Relaxed structures from a DFT study of Al(CH3CH(CH2)CH3)3 adsorbed on Al/Ni-terminated NiAl(110) precovered with 1.8 acac per nm²

They can include metastable forms and reference structures, such as a clean host or a free molecule. Learned potentials proposed many of the starting structures, and made any amorphous part.

A slab (Al57C27H48Ni56O6), relaxed in rev-vdW-DF2 with the first 56 atoms held:
194
Lattice="14.112 0 0 -4.704 11.6418 0 0 0 27.5" pbc="T T F"
Ni 0 0 6
Ni 7.056 0 6
Al 4.704 0.832 6
Al 11.76 0.832 6
Ni 2.352 1.663 6
Ni 9.408 1.663 6
Al 0 2.495 6
Al 7.056 2.495 6
Ni 4.704 3.326 6
Ni 11.76 3.326 6
Al 2.352 4.158 6
Al 9.408 4.158 6
Ni 0 4.989 6
Ni 7.056 4.989 6
Al -2.352 5.821 6
Al 4.704 5.821 6
Ni 2.352 6.652 6
Ni 9.408 6.652 6
Al 0 7.484 6
Al 7.056 7.484 6
Ni -2.352 8.316 6
Ni 4.704 8.316 6
Al 2.352 9.147 6
Al 9.408 9.147 6
Ni 0 9.979 6
Ni 7.056 9.979 6
Al -2.352 10.81 6
Al 4.704 10.81 6
Ni 3.528 0 8.037
Ni 10.584 0 8.037
Al 1.176 0.832 8.037
Al 8.232 0.832 8.037
Ni 5.88 1.663 8.037
Ni 12.936 1.663 8.037
Al 3.528 2.495 8.037
Al 10.584 2.495 8.037
Ni 1.176 3.326 8.037
Ni 8.232 3.326 8.037
Al -1.176 4.158 8.037
Al 5.88 4.158 8.037
Ni 3.528 4.989 8.037
Ni 10.584 4.989 8.037
Al 1.176 5.821 8.037
Al 8.232 5.821 8.037
Ni -1.176 6.652 8.037
Ni 5.88 6.652 8.037
Al 3.528 7.484 8.037
Al 10.584 7.484 8.037
Ni 1.176 8.316 8.037
Ni 8.232 8.316 8.037
Al -1.176 9.147 8.037
Al 5.88 9.147 8.037
Ni -3.528 9.979 8.037
Ni 3.528 9.979 8.037
Al 1.176 10.81 8.037
Al 8.232 10.81 8.037
Al 4.694 0.812 10.044
Al 11.774 0.844 10.04
Ni 9.4 1.667 10.03
Al 0.011 2.496 10.029
Ni 11.768 3.342 10.023
Al 9.422 4.175 10.025
Ni -0.009 5.002 10.038
Ni 7.044 4.981 10.038
Al 4.695 5.814 10.044
Ni 2.336 6.655 10.014
Al 7.067 7.483 10.046
Ni 4.719 8.31 10.045
Al 2.341 9.13 10.034
Al -2.358 10.792 10.025
Ni 2.366 1.667 10.056
Al 7.065 2.496 10.058
Ni 4.698 3.323 10.13
Al 2.348 4.153 10.052
Al -2.347 5.826 10.068
Ni 9.447 6.67 10.07
Al -0.016 7.477 10.078
Ni -2.364 8.282 10.086
Al 9.418 9.153 10.052
Ni 0.009 9.968 10.066
Ni 7.059 9.981 10.13
Al 4.697 10.803 10.052
Ni 2.347 11.627 10.111
Ni 9.396 11.635 10.064
Ni 10.595 0.013 11.889
Ni 5.869 1.627 11.892
Ni 12.967 1.697 11.937
Ni 1.17 3.311 11.949
Ni 8.294 3.355 11.915
Ni 3.519 4.979 11.939
Ni 5.878 6.638 11.921
Ni 8.269 8.326 11.931
Ni 3.486 9.941 11.913
Ni -1.198 11.595 11.924
Ni 10.583 4.987 11.959
Ni 1.202 8.313 11.963
Ni -3.518 9.966 11.955
Al 1.185 0.817 12.148
Al 10.615 2.493 12.143
Al 8.228 5.833 12.127
Ni -1.216 6.601 12.073
Al -1.152 4.147 12.155
Al 1.175 5.81 12.162
Al 3.522 7.452 12.17
Al -1.178 9.11 12.161
Al 8.265 0.834 12.326
Al 5.926 4.15 12.341
Al 5.863 9.113 12.329
Al 3.521 2.456 12.378
Al 8.247 10.826 12.386
Al 1.153 10.783 12.453
Al 10.573 7.512 12.645
O 8.158 0.8 14.155
O 3.487 2.442 14.215
O 5.826 4.006 14.166
O 5.97 9.259 14.153
O 8.1 11.14 14.197
O 1.087 10.91 14.294
Al -1.648 6.328 14.466
H 8.822 8.959 14.57
H 11.007 4.28 14.718
H 9.456 6.492 14.686
C 10.193 7.317 14.738
H -3.006 9.96 14.715
H -1.429 3.839 14.934
H 1.044 5.501 14.947
H 1.3 8.043 14.911
H 8.509 3.298 15.011
H 3.449 9.714 14.956
C 7.677 1.367 15.207
H 6.056 6.463 15.155
C 5.543 9.945 15.159
C 5.573 0.019 15.317
C 3.326 3.021 15.348
C 5.361 4.469 15.271
C 11.915 4.558 15.292
C 9.529 8.576 15.325
C 7.48 11.528 15.251
H -1.24 11.62 15.261
H 12.81 1.9 15.37
H -0.939 8.62 15.367
H 1.217 2.996 15.465
H 10.875 6.977 15.548
C -3.553 9.659 15.625
H 2.525 6.104 15.708
C -0.657 7.596 15.665
C 4.226 9.53 15.724
C 6.257 11.012 15.71
C 6.462 0.995 15.792
C 8.488 2.491 15.77
C 1.427 6.101 15.794
C 0.873 7.524 15.794
H 9.533 2.168 15.901
C 4.209 3.968 15.89
C 6.111 5.618 15.869
H 4.23 8.445 15.908
C 12.842 0.997 16.006
H 7.178 5.362 15.961
H -4.032 10.556 16.041
C -0.443 11.451 16.006
C 2.07 2.655 16.079
H -0.209 0.765 16.165
H 1.987 1.56 16.151
H -0.538 10.405 16.331
H 7.955 7.501 16.4
H -2.821 9.297 16.366
C 8.722 8.264 16.592
H 3.961 10.069 16.642
H 5.842 11.469 16.609
H 6.154 1.547 16.681
H 8.091 2.878 16.717
H 1.16 5.568 16.72
H -1.115 7.437 16.665
C 11.654 4.267 16.788
H 9.65 5.155 16.797
H 5.718 5.93 16.846
H 4.124 0.476 16.867
H 11.286 3.223 16.851
H 3.938 4.396 16.855
H 12.359 1.208 16.968
H 8.209 9.169 16.957
H 1.165 9.318 17.04
H 2.006 3.103 17.078
C 1.358 8.236 17.067
H -0.396 3.698 17.235
H 2.438 8.093 17.227
C 10.562 5.138 17.412
H 9.374 7.897 17.401
H 10.904 6.178 17.532
C -1.194 4.333 17.646
H -0.812 5.363 17.702
H 0.837 7.822 17.947
H 10.294 4.765 18.414
H -1.401 3.997 18.676

A slab (Al57C27H48Ni56O6), relaxed in rev-vdW-DF2 with the first 56 atoms held:
194
Lattice="14.112 0 0 -4.704 11.6418 0 0 0 27.5" pbc="T T F"
Ni 0 0 6
Ni 7.056 0 6
Al 4.704 0.832 6
Al 11.76 0.832 6
Ni 2.352 1.663 6
Ni 9.408 1.663 6
Al 0 2.495 6
Al 7.056 2.495 6
Ni 4.704 3.326 6
Ni 11.76 3.326 6
Al 2.352 4.158 6
Al 9.408 4.158 6
Ni 0 4.989 6
Ni 7.056 4.989 6
Al -2.352 5.821 6
Al 4.704 5.821 6
Ni 2.352 6.652 6
Ni 9.408 6.652 6
Al 0 7.484 6
Al 7.056 7.484 6
Ni -2.352 8.316 6
Ni 4.704 8.316 6
Al 2.352 9.147 6
Al 9.408 9.147 6
Ni 0 9.979 6
Ni 7.056 9.979 6
Al -2.352 10.81 6
Al 4.704 10.81 6
Ni 3.528 0 8.037
Ni 10.584 0 8.037
Al 1.176 0.832 8.037
Al 8.232 0.832 8.037
Ni 5.88 1.663 8.037
Ni 12.936 1.663 8.037
Al 3.528 2.495 8.037
Al 10.584 2.495 8.037
Ni 1.176 3.326 8.037
Ni 8.232 3.326 8.037
Al -1.176 4.158 8.037
Al 5.88 4.158 8.037
Ni 3.528 4.989 8.037
Ni 10.584 4.989 8.037
Al 1.176 5.821 8.037
Al 8.232 5.821 8.037
Ni -1.176 6.652 8.037
Ni 5.88 6.652 8.037
Al 3.528 7.484 8.037
Al 10.584 7.484 8.037
Ni 1.176 8.316 8.037
Ni 8.232 8.316 8.037
Al -1.176 9.147 8.037
Al 5.88 9.147 8.037
Ni -3.528 9.979 8.037
Ni 3.528 9.979 8.037
Al 1.176 10.81 8.037
Al 8.232 10.81 8.037
Al 4.696 0.813 10.049
Al 11.775 0.844 10.04
Ni 9.401 1.666 10.032
Al 0.012 2.497 10.029
Ni 11.768 3.343 10.022
Al 9.422 4.175 10.025
Ni -0.009 5.004 10.04
Ni 7.044 4.981 10.043
Al 4.696 5.816 10.043
Ni 2.336 6.656 10.015
Al 7.068 7.483 10.047
Ni 4.72 8.311 10.043
Al 2.343 9.132 10.037
Al -2.357 10.792 10.024
Ni 2.366 1.667 10.052
Al 7.067 2.498 10.052
Ni 4.699 3.324 10.131
Al 2.349 4.154 10.054
Al -2.347 5.827 10.071
Ni 9.448 6.669 10.067
Al -0.015 7.478 10.077
Ni -2.364 8.282 10.088
Al 9.419 9.152 10.052
Ni 0.01 9.969 10.066
Ni 7.059 9.98 10.13
Al 4.699 10.803 10.051
Ni 2.349 11.628 10.11
Ni 9.396 11.635 10.067
Ni 10.596 0.012 11.889
Ni 5.887 1.64 11.891
Ni 12.966 1.697 11.937
Ni 8.291 3.351 11.913
Ni 3.525 4.985 11.939
Ni 5.879 6.641 11.922
Ni 8.273 8.325 11.933
Ni 3.496 9.945 11.914
Ni -1.2 11.593 11.924
Ni 1.169 3.311 11.951
Ni 10.58 4.987 11.961
Ni 1.203 8.313 11.963
Ni -3.517 9.965 11.954
Al 1.188 0.82 12.147
Al 10.615 2.494 12.143
Al 8.232 5.834 12.128
Ni -1.21 6.604 12.076
Al -1.154 4.148 12.155
Al 1.178 5.809 12.163
Al 3.525 7.456 12.172
Al -1.176 9.111 12.161
Al 8.266 0.832 12.34
Al 5.865 9.112 12.335
Al 3.52 2.454 12.354
Al 5.923 4.151 12.358
Al 1.156 10.786 12.438
Al 8.249 10.824 12.385
Al 10.578 7.513 12.663
O 8.225 0.847 14.174
O 3.611 2.506 14.183
O 5.924 4.097 14.192
O 6.016 9.284 14.154
O 8.144 11.169 14.194
O 1.156 10.946 14.276
Al -1.571 6.34 14.471
H 8.82 8.967 14.619
H 11.06 4.314 14.739
H 9.479 6.506 14.713
C 10.211 7.337 14.748
H -3.013 9.992 14.704
H -1.379 3.85 14.933
H 1.333 8.142 14.94
H 1.169 5.597 14.957
H 3.498 9.751 14.965
H 8.589 3.315 15.097
H 3.506 0.04 15.161
C 7.73 1.391 15.229
C 5.594 9.962 15.168
C 5.611 0.061 15.288
H 1.279 3.075 15.323
C 3.391 3.085 15.307
C 5.436 4.52 15.303
C 11.979 4.579 15.302
H 6.167 6.503 15.272
C 7.533 11.542 15.259
H 12.808 1.928 15.399
H -0.925 8.645 15.373
C 9.552 8.591 15.354
H 10.92 6.999 15.536
C -3.532 9.683 15.627
H 2.614 6.241 15.75
C -0.616 7.63 15.675
C 4.274 9.553 15.73
C 6.318 11.017 15.728
C 6.498 1.026 15.787
C 8.547 2.49 15.833
C 1.516 6.201 15.816
C 0.915 7.605 15.816
C 4.261 4.022 15.883
H 4.268 8.467 15.907
C -0.429 11.508 15.934
C 12.895 1.014 16.013
H 2.006 1.636 16.045
H 9.584 2.148 15.972
C 2.101 2.729 15.978
C 6.192 5.634 15.957
H -0.144 0.812 16.121
H 7.252 5.354 16.062
H -4.008 10.574 16.06
H -2.779 9.325 16.348
H -0.545 10.465 16.26
H 8.032 7.493 16.486
C 8.787 8.274 16.646
H 5.911 11.466 16.634
H 6.177 1.574 16.673
H 1.249 5.652 16.733
H -1.076 7.461 16.672
H 4.015 10.089 16.652
H 4.117 0.539 16.786
H 8.14 2.859 16.784
C 11.735 4.29 16.802
H 3.968 4.441 16.845
H 9.735 5.188 16.84
H 11.359 3.249 16.871
H 5.784 5.92 16.935
H 12.445 1.19 16.997
H 1.995 3.179 16.973
H 8.267 9.173 17.017
C 1.363 8.327 17.097
H 1.12 9.399 17.08
H -0.313 3.707 17.218
H 2.447 8.232 17.262
C 10.659 5.172 17.438
H 9.47 7.93 17.439
H 11.008 6.211 17.543
C -1.101 4.347 17.642
H -0.71 5.374 17.692
H 0.857 7.883 17.971
H 10.407 4.809 18.448
H -1.294 4.012 18.674

A slab (Al57C27H48Ni56O6), relaxed in rev-vdW-DF2 with the first 56 atoms held:
194
Lattice="14.112 0 0 -4.704 11.6418 0 0 0 27.5" pbc="T T F"
Ni 0 0 6
Ni 7.056 0 6
Al 4.704 0.832 6
Al 11.76 0.832 6
Ni 2.352 1.663 6
Ni 9.408 1.663 6
Al 0 2.495 6
Al 7.056 2.495 6
Ni 4.704 3.326 6
Ni 11.76 3.326 6
Al 2.352 4.158 6
Al 9.408 4.158 6
Ni 0 4.989 6
Ni 7.056 4.989 6
Al -2.352 5.821 6
Al 4.704 5.821 6
Ni 2.352 6.652 6
Ni 9.408 6.652 6
Al 0 7.484 6
Al 7.056 7.484 6
Ni -2.352 8.316 6
Ni 4.704 8.316 6
Al 2.352 9.147 6
Al 9.408 9.147 6
Ni 0 9.979 6
Ni 7.056 9.979 6
Al -2.352 10.81 6
Al 4.704 10.81 6
Ni 3.528 0 8.037
Ni 10.584 0 8.037
Al 1.176 0.832 8.037
Al 8.232 0.832 8.037
Ni 5.88 1.663 8.037
Ni 12.936 1.663 8.037
Al 3.528 2.495 8.037
Al 10.584 2.495 8.037
Ni 1.176 3.326 8.037
Ni 8.232 3.326 8.037
Al -1.176 4.158 8.037
Al 5.88 4.158 8.037
Ni 3.528 4.989 8.037
Ni 10.584 4.989 8.037
Al 1.176 5.821 8.037
Al 8.232 5.821 8.037
Ni -1.176 6.652 8.037
Ni 5.88 6.652 8.037
Al 3.528 7.484 8.037
Al 10.584 7.484 8.037
Ni 1.176 8.316 8.037
Ni 8.232 8.316 8.037
Al -1.176 9.147 8.037
Al 5.88 9.147 8.037
Ni -3.528 9.979 8.037
Ni 3.528 9.979 8.037
Al 1.176 10.81 8.037
Al 8.232 10.81 8.037
Al 11.812 0.875 10.021
Ni 11.71 3.367 10.026
Al 9.341 4.164 10.049
Ni 7.004 5.014 10.022
Ni 2.333 6.66 10.046
Al 7.051 7.521 10.012
Ni -2.351 8.292 10.029
Al 2.359 9.139 10.017
Al 9.398 9.149 10.013
Ni 0.043 9.967 10.015
Ni 7.077 10 10.047
Al -2.318 10.783 10.013
Ni 0.059 0.016 10.116
Ni 7.07 0.038 10.063
Al 4.746 0.867 10.063
Ni 2.324 1.613 10.12
Ni 9.407 1.662 10.069
Al -0.008 2.502 10.096
Al 7.036 2.509 10.105
Al 2.279 4.12 10.053
Ni -0.057 5.027 10.072
Al 4.663 5.84 10.085
Al 11.723 5.868 10.053
Ni 9.4 6.68 10.067
Al -0.018 7.502 10.076
Ni 4.697 8.326 10.098
Al 4.723 10.795 10.051
Ni 4.7 3.351 10.21
Ni 6.043 11.603 11.848
Ni 3.374 4.976 11.912
Ni 10.459 5.07 11.926
Ni 5.876 6.821 11.915
Ni -3.47 9.811 11.855
Ni 3.509 9.897 11.934
Ni -1.045 11.51 11.872
Ni 12.692 1.94 12.034
Ni 7.99 3.601 12.03
Ni 1.25 8.351 11.973
Ni 8.197 8.397 11.956
Al 8.341 0.684 12.142
Al 3.475 2.417 12.145
Ni 0.921 3.61 12.098
Al -1.379 4.364 12.115
Al 8.125 5.952 12.131
Ni -1.296 6.773 12.095
Ni 5.956 1.622 12.171
Al 10.415 2.571 12.189
Al 1.083 5.966 12.151
Al -1.145 9.147 12.2
Al 1.238 10.774 12.179
Al 8.358 10.84 12.21
Al 1.405 0.531 12.357
Al 5.726 4.411 12.421
Al 3.535 7.461 12.52
Al 5.878 9.223 12.506
Al 10.467 7.506 12.636
O -0.059 0.272 13.519
O 2.208 1.827 13.515
O 9.222 1.765 13.459
C 13.299 1.455 13.833
C 8.175 2.759 13.8
C 1.372 2.921 13.892
C 6.948 1.945 14.04
C -0.037 2.679 13.958
O 5.441 3.817 14.153
O 3.833 7.09 14.306
H 8.269 8.363 14.292
O 5.648 9.61 14.298
C 5.703 2.521 14.365
H -0.574 3.447 14.524
H 7.138 0.992 14.562
H 3.023 4.089 14.645
H 9.734 6.208 14.611
Al -1.73 7.295 14.569
H 11.676 0.341 14.678
H 9.581 4.047 14.828
C 10.074 7.25 14.766
C 12.319 1.188 14.945
C 2.006 3.798 14.939
H 12.026 4.86 14.908
H 1.121 7.992 14.874
H 0.129 10.28 14.941
C 8.627 3.532 15.021
H 3.757 1.877 15.115
H 11.671 2.06 15.125
H 1.423 4.717 15.078
H -0.387 5.27 15.107
C 8.867 8.112 15.198
H 9.872 10.052 15.158
C 4.823 1.806 15.346
H 7.876 4.287 15.294
H -2.123 9.744 15.34
H 5.096 0.747 15.402
C -1.397 5.526 15.471
C 4.135 7.268 15.541
C 5.113 9.603 15.471
H 9.577 0.079 15.576
H 7.499 6.455 15.59
C -1.403 8.962 15.637
H 10.669 7.154 15.699
C 1.131 8.605 15.793
H 2.098 9.127 15.819
C 9.278 9.431 15.844
C -0.021 9.603 15.808
H 12.862 0.95 15.881
H 8.762 2.843 15.879
H 2.051 3.265 15.909
H 4.481 5.232 16.025
C 7.956 7.303 16.127
C 4.566 8.481 16.095
H 8.384 10.009 16.128
C 5.16 10.893 16.243
H 4.988 2.262 16.34
H 2.875 5.82 16.501
C 3.94 6.092 16.452
H 7.138 7.925 16.518
H -1.754 8.612 16.634
H 6.183 11.099 16.595
H 1.087 7.931 16.663
H 9.874 9.259 16.756
H -1.271 4.064 17.042
H 10.461 4.923 16.991
C -1.471 5.155 16.967
H 8.522 6.9 16.983
C 0.037 10.443 17.091
H 4.49 10.864 17.111
H -0.773 11.188 17.123
H 4.447 8.563 17.177
H 1 10.972 17.197
H 0.61 5.68 17.392
H 4.307 6.295 17.465
C 11.261 5.387 17.588
H 11.04 6.464 17.673
C -0.397 5.853 17.804
H -0.567 6.94 17.833
H -0.08 9.787 17.971
H 11.215 4.965 18.604
H -0.405 5.484 18.841

A slab (Al57C27H48Ni56O6), relaxed in rev-vdW-DF2 with the first 56 atoms held:
194
Lattice="14.112 0 0 -4.704 11.6418 0 0 0 27.5" pbc="T T F"
Ni 0 0 6
Ni 7.056 0 6
Al 4.704 0.832 6
Al 11.76 0.832 6
Ni 2.352 1.663 6
Ni 9.408 1.663 6
Al 0 2.495 6
Al 7.056 2.495 6
Ni 4.704 3.326 6
Ni 11.76 3.326 6
Al 2.352 4.158 6
Al 9.408 4.158 6
Ni 0 4.989 6
Ni 7.056 4.989 6
Al -2.352 5.821 6
Al 4.704 5.821 6
Ni 2.352 6.652 6
Ni 9.408 6.652 6
Al 0 7.484 6
Al 7.056 7.484 6
Ni -2.352 8.316 6
Ni 4.704 8.316 6
Al 2.352 9.147 6
Al 9.408 9.147 6
Ni 0 9.979 6
Ni 7.056 9.979 6
Al -2.352 10.81 6
Al 4.704 10.81 6
Ni 3.528 0 8.037
Ni 10.584 0 8.037
Al 1.176 0.832 8.037
Al 8.232 0.832 8.037
Ni 5.88 1.663 8.037
Ni 12.936 1.663 8.037
Al 3.528 2.495 8.037
Al 10.584 2.495 8.037
Ni 1.176 3.326 8.037
Ni 8.232 3.326 8.037
Al -1.176 4.158 8.037
Al 5.88 4.158 8.037
Ni 3.528 4.989 8.037
Ni 10.584 4.989 8.037
Al 1.176 5.821 8.037
Al 8.232 5.821 8.037
Ni -1.176 6.652 8.037
Ni 5.88 6.652 8.037
Al 3.528 7.484 8.037
Al 10.584 7.484 8.037
Ni 1.176 8.316 8.037
Ni 8.232 8.316 8.037
Al -1.176 9.147 8.037
Al 5.88 9.147 8.037
Ni -3.528 9.979 8.037
Ni 3.528 9.979 8.037
Al 1.176 10.81 8.037
Al 8.232 10.81 8.037
Al 11.755 0.832 10.049
Ni 9.414 1.67 10.02
Al 0.009 2.49 10.036
Al 7.086 2.524 10.029
Ni 11.755 3.329 10.019
Al 2.346 4.162 10.046
Ni 7.066 5.006 10.025
Al 4.711 5.827 10.05
Al 11.74 5.811 10.039
Ni 9.392 6.644 10.024
Al -0.012 7.459 10.033
Al 7.048 7.49 10.034
Al 9.375 9.122 10.022
Al -2.389 10.795 10.05
Al 4.721 10.822 10.017
Ni 7.058 0.01 10.089
Al 4.719 0.836 10.124
Ni 2.378 1.641 10.143
Ni 4.706 3.313 10.076
Al 9.413 4.159 10.063
Ni -0.004 4.994 10.064
Ni 2.357 6.652 10.12
Ni -2.356 8.337 10.072
Ni 4.711 8.318 10.061
Al 2.369 9.148 10.053
Ni -0.014 9.982 10.12
Ni 7.069 9.991 10.077
Ni 9.379 11.613 10.165
Ni 12.909 1.701 11.919
Ni 6.053 1.78 11.94
Ni 3.512 5.023 11.939
Ni -1.216 6.607 11.945
Ni 1.17 8.254 11.897
Ni 3.611 10.014 11.925
Ni -1.279 11.596 11.937
Ni 1.153 3.374 11.957
Ni 8.253 3.354 11.994
Ni 10.576 4.988 11.991
Ni 5.897 6.677 11.96
Ni 8.189 8.278 11.96
Ni -3.672 9.931 11.987
Ni 5.871 11.638 11.951
Al 10.554 7.455 12.118
Al 1.117 0.912 12.249
Al 8.302 0.86 12.184
Al 10.584 2.498 12.18
Al 3.49 2.602 12.24
Al -1.2 4.143 12.187
Al 5.895 4.231 12.157
Al 8.231 5.826 12.185
Al -1.119 9.011 12.212
Al 5.894 9.152 12.192
Al 1.284 10.73 12.207
Al 3.563 7.529 12.354
Al 8.166 10.781 12.435
Al 1.147 5.813 12.508
O -1.592 10.223 13.521
O 4.154 1.819 13.763
C -2.995 10.176 13.859
O 0.991 11.235 13.914
O 3.267 7.43 14.155
O 0.928 5.862 14.34
O 8.368 11.133 14.25
C -3.411 11.538 14.323
C -0.024 0.196 14.679
H -2.826 8.143 14.657
H 2.076 0.462 14.844
H 9.976 5.238 14.822
C -3.241 9.126 14.937
H 10.574 0.02 15.02
H 12.987 1.993 15.034
H 10.455 2.932 15.01
H 7.904 3.814 14.969
C 4.16 1.753 15.061
H 5.581 6.526 15.12
H 9.792 9.009 15.115
C 0.568 11.169 15.122
H 8.2 1.203 15.35
C 3.521 6.93 15.312
H 2.599 3.186 15.368
H 0.142 9.114 15.382
C -0.359 1.377 15.535
H 7.618 5.481 15.528
H 4.226 3.807 15.61
C 1.278 5.866 15.574
H 3.75 10.476 15.617
C 4.644 0.629 15.734
C 8.171 4.551 15.745
H 1.821 9.541 15.733
H 0.527 1.989 15.753
C 3.585 2.927 15.79
C 9.681 4.795 15.798
C 4.921 7.077 15.817
H 5.238 8.13 15.764
H -2.758 9.443 15.884
C 0.781 9.88 15.854
H 6.212 10.171 15.913
C 10.448 3.469 15.982
C 5.733 11.161 15.991
C 2.531 6.281 16.061
H 11.507 3.677 16.217
H -0.129 4.369 16.184
C 8.352 0.867 16.395
C 4.26 11.091 16.388
H 13.324 1.02 16.487
C 0.235 5.351 16.526
H -0.634 6.03 16.495
H 7.793 4.178 16.722
H 9.476 6.765 16.712
H 11.02 0.083 16.751
H 4.484 0.584 16.812
H 5.053 6.691 16.836
H 7.347 0.847 16.855
H 3.503 2.754 16.871
C 10.014 5.819 16.885
H 11.093 6.042 16.907
H 0.527 9.955 16.919
H 2.754 6.062 17.105
Al 9.54 2.224 17.236
H 0.596 5.28 17.56
H 4.513 9.383 17.735
C 4.086 10.398 17.741
H 9.732 5.448 17.884
H 3.022 10.317 18.017
H 12.02 3.756 18.514
H 4.591 10.965 18.54
H 12.108 1.179 18.558
C 9.634 2.383 19.222
H 9.051 3.291 19.481
C 11.845 1.213 19.631
H 9.051 1.541 19.64
C 11.777 3.723 19.588
H 11.195 4.627 19.823
H 11.306 0.283 19.871
C 10.999 2.451 19.936
H 12.788 1.216 20.2
H -1.39 3.773 20.15
H 10.823 2.466 21.029

A slab (Al57C27H48Ni56O6), relaxed in rev-vdW-DF2 with the first 56 atoms held:
194
Lattice="14.112 0 0 -4.704 11.6418 0 0 0 27.5" pbc="T T F"
Ni 0 0 6
Ni 7.056 0 6
Al 4.704 0.832 6
Al 11.76 0.832 6
Ni 2.352 1.663 6
Ni 9.408 1.663 6
Al 0 2.495 6
Al 7.056 2.495 6
Ni 4.704 3.326 6
Ni 11.76 3.326 6
Al 2.352 4.158 6
Al 9.408 4.158 6
Ni 0 4.989 6
Ni 7.056 4.989 6
Al -2.352 5.821 6
Al 4.704 5.821 6
Ni 2.352 6.652 6
Ni 9.408 6.652 6
Al 0 7.484 6
Al 7.056 7.484 6
Ni -2.352 8.316 6
Ni 4.704 8.316 6
Al 2.352 9.147 6
Al 9.408 9.147 6
Ni 0 9.979 6
Ni 7.056 9.979 6
Al -2.352 10.81 6
Al 4.704 10.81 6
Ni 3.528 0 8.037
Ni 10.584 0 8.037
Al 1.176 0.832 8.037
Al 8.232 0.832 8.037
Ni 5.88 1.663 8.037
Ni 12.936 1.663 8.037
Al 3.528 2.495 8.037
Al 10.584 2.495 8.037
Ni 1.176 3.326 8.037
Ni 8.232 3.326 8.037
Al -1.176 4.158 8.037
Al 5.88 4.158 8.037
Ni 3.528 4.989 8.037
Ni 10.584 4.989 8.037
Al 1.176 5.821 8.037
Al 8.232 5.821 8.037
Ni -1.176 6.652 8.037
Ni 5.88 6.652 8.037
Al 3.528 7.484 8.037
Al 10.584 7.484 8.037
Ni 1.176 8.316 8.037
Ni 8.232 8.316 8.037
Al -1.176 9.147 8.037
Al 5.88 9.147 8.037
Ni -3.528 9.979 8.037
Ni 3.528 9.979 8.037
Al 1.176 10.81 8.037
Al 8.232 10.81 8.037
Ni 9.422 1.639 10.01
Ni 2.317 1.694 10.043
Al 7.063 2.469 10.004
Ni 4.714 3.338 10.008
Al 4.69 5.809 10.018
Al -2.323 5.856 10
Ni 9.395 6.644 10.023
Ni 2.358 6.678 10.025
Al 7.043 7.459 10.042
Ni -2.332 8.327 10.03
Al 9.435 9.135 10.035
Al -2.34 10.815 10.009
Al 4.7 0.839 10.05
Al 11.753 0.827 10.068
Ni 11.775 3.357 10.11
Al 9.396 4.146 10.054
Al 2.349 4.176 10.057
Ni 7.053 4.959 10.053
Al 0.026 7.502 10.071
Ni 4.727 8.316 10.09
Al 2.372 9.149 10.057
Ni 7.072 9.949 10.132
Ni 0.046 9.999 10.09
Al 4.698 10.785 10.075
Ni 2.334 11.609 10.121
Ni 9.368 11.612 10.093
Al -0.055 2.464 10.165
Ni -0.017 4.938 10.158
Ni 10.552 5.207 11.832
Ni 5.926 1.687 11.92
Ni 8.181 3.246 11.933
Ni 5.857 6.559 11.912
Ni -1.224 6.703 11.942
Ni 8.332 8.193 11.869
Ni -3.467 9.94 11.922
Ni -1.196 11.631 11.93
Ni 3.56 5.008 11.97
Ni 1.272 8.421 12.049
Ni 5.898 11.532 11.979
Al 1.217 0.763 12.094
Al 3.587 2.485 12.111
Al 10.532 2.547 12.113
Ni 1.294 3.303 12.052
Al 1.193 5.923 12.111
Ni 3.505 9.922 12.06
Al 8.294 0.796 12.154
Ni 12.881 1.168 12.174
Al 5.858 4.12 12.195
Al 3.543 7.44 12.167
Al -1.148 9.152 12.16
Al 8.193 5.74 12.337
Al -1.351 4.33 12.382
Al 5.892 9.043 12.374
Al 1.118 10.907 12.505
Al 8.319 10.486 12.56
Al 10.63 7.542 12.678
O 11.735 3.146 13.52
O 0.117 4.079 13.547
C 12.28 1.904 13.942
C -0.403 1.762 14.001
C 0.571 2.854 13.95
O 8.522 5.839 14.143
O 6.281 8.585 14.122
H 3.998 0.774 14.319
Al 2.203 9.288 14.387
O 8.459 10.444 14.395
H 6.609 0.56 14.461
O 10.678 7.682 14.536
H -0.07 0.909 14.597
H 8.627 3.229 14.613
H 1.217 6.146 14.579
C 1.175 11.389 14.639
H 10.337 1.319 14.68
H 2.359 3.655 14.856
C 11.391 1.292 14.994
C 1.621 2.86 15.031
H 5.837 6.217 14.961
H -0.088 8.231 14.967
H 4.499 10.412 15.032
H 2.143 1.893 15.051
H 11.644 0.251 15.209
C 4.576 0.374 15.178
C 9.051 5.231 15.153
C 6.759 8.132 15.22
H -1.38 10.229 15.194
C 0.915 8.109 15.411
H 5.468 2.33 15.549
C 8.509 3.883 15.502
H 3.369 6.702 15.535
H 1.602 10.891 15.535
C 1.201 6.614 15.588
H 4.308 8.785 15.644
C 3.789 9.749 15.555
C 8.455 9.935 15.578
H 7.423 3.94 15.681
C 10.675 7.066 15.663
H -0.86 5.944 15.827
C 6.167 6.872 15.781
H 11.484 1.892 15.921
C 10.046 5.833 15.926
C -1.015 11.002 15.889
H 1.148 3.013 16.019
C 7.745 8.8 15.964
C 4.918 1.55 16.102
C 2.571 6.364 16.212
H -3.79 10.752 16.225
H 8.022 0.73 16.261
H -1.89 11.508 16.329
H 9.008 3.433 16.369
H 2.743 5.296 16.419
C 0.093 5.911 16.378
H 6.886 6.352 16.428
H 5.285 7.121 16.392
H -1.782 8.203 16.432
H 0.868 8.567 16.423
H 4.011 2.01 16.526
H 0.333 4.854 16.566
C 9.286 10.676 16.588
H 13.604 0.062 16.69
H -0.474 10.504 16.712
C -2.719 7.756 16.788
H 5.55 1.217 16.942
H 10.307 5.342 16.864
H 9.603 0.314 16.96
H 7.947 8.408 16.961
C 3.497 10.302 16.973
C 8.516 0.158 17.061
H 2.672 6.912 17.164
H -3.355 8.574 17.159
H 2.423 10.172 17.229
H -0.052 6.401 17.356
H -2.515 7.076 17.623
H 9.27 10.203 17.577
H 5.374 9.65 17.86
H 8.201 0.582 18.029
H 4.043 8.483 18.066
C 4.292 9.556 18.052
H 4.087 9.961 19.057
